{"formula": "V_O + 2H defect close to the β-Ga2O3(-201)/amorphous SiO2 interface", "case": "depth 1.0 Å in β-Ga2O3 (from interface 1)", "xc": "TASK", "remark": "one site in one model; a metastable level in HSE06; the passivant doesn't stay bonded at the defect; the defect moves or rebonds away from this site; its depth differs with its charge; the same calculation in HSE06 missed its lab check", "ε(+3/+2) above the β-Ga2O3 valence band maximum [eV]": 1.16}